DFT results

Zr$_2$NiAl$_3$ (R$\bar{3}$m, no. 166) by PBEsol with the coupling to phonons → Sommerfeld coefficient γ 18.14 mJ/(mol K²)